DFT results

Q: What does SOGGA give for tetragonal YHfPt2 (P4/mmm, #123) (remark: without LO-TO splitting)?
A: The highest phonon wavenumber at q = 0 (without LO–TO splitting) is 180 1/cm.

Task: estimate the GFN1-xTB (tight binding) result for rhombohedral MgPb3Se2Te2 (R3m, #160) (remark: without LO-TO splitting).
Answer: highest phonon wavenumber at q = 0 (without LO–TO splitting) 222 1/cm